formula	space group	method	density of states within about 0.4 eV of the Fermi energy [states/eV per atom]
Ru₃IrO₈	P2/m	revPBE	0.544
SrCu₂As₂	I4/mmm	MS2	0.350